DFT results

| crystal | space group | case | theory | result |
|---|---|---|---|---|
| MgLu3Rh3Zn2 | Amm2, #38 | - | HSE06 | calculated band gap 0.00 eV |
| KMoOsO6 | P-31c | - | r²SCAN | maximum local spin moment 2.062 Bohr magnetons; energy relative to the P312 ordering -0.018 meV/atom |
| Pb2ZnSTe2 | I4/mmm, #139 | at 4.5 GPa | r²SCAN | average DOS within approximately ±0.2 eV of the Fermi level 0.036 states/eV per atom |
| B3AlSb4 | Amm2, #38 | - | PET-OMat-S (machine-learned potential) | Voigt–Reuss–Hill shear modulus 47.47 GPa; E_Hill 117.4 GPa; Poisson's ratio from the Hill-averaged bulk and shear moduli 0.237; H_V (empirical estimate) 7.167 GPa; polycrystalline longitudinal sound velocity 5.090 km/s; isotropic aggregate V_S 2.988 km/s |